Computed values

LDA gives MgCd$_2$Zn$_3$O$_6$ (P3m1) (remark: doubtful: the gap is so narrow that the bands may be inverted) a hole effective mass (harmonic mean over directions) of 0.412 mₑ.
r²SCAN predicts that ScGa$_2$Al$_3$N$_6$ (C2/m) has a hole effective mass (harmonic mean over directions) of 0.626 mₑ.
r²SCAN gives Sr3Hf2SnO9 (P4/mmm) (+3.6% shear strain between [110] and [001]) a hole effective mass (harmonic mean over directions) of 1.365 mₑ.
r²SCAN gives Pb$_3$ZrSn$_2$O$_9$ (Pmm2) ((001)-plane biaxial strain: +0.5%) (remark: doubtful) a hole effective mass (harmonic mean over directions) of 0.804 mₑ.
WC predicts that In5P4As (I-4) has a hole effective mass (harmonic mean over directions) of 0.073 mₑ.
r²SCAN gives ordered Ga$_{0.125}$Al$_{0.875}$P (Pm) (-1% [010] uniaxial strain) a hole effective mass (harmonic mean over directions) of 0.452 mₑ, an elastic strain energy of 0.903 meV per atom and an axial stress under uniaxial loading (tensile positive) of -1.415 GPa.
PBE gives Zr$_2$As$_3$PS$_{12}$ (Pm) a hole effective mass (harmonic mean over directions) of 0.900 mₑ.
PBEsol gives a sheet of SiP (+2% biaxial strain in its plane) a hole effective mass (harmonic mean over directions) of 1.475 mₑ, an elastic strain energy of 7.675 meV per atom and a mean in-plane 2D stress (positive = tensile) of 2.030 N/m.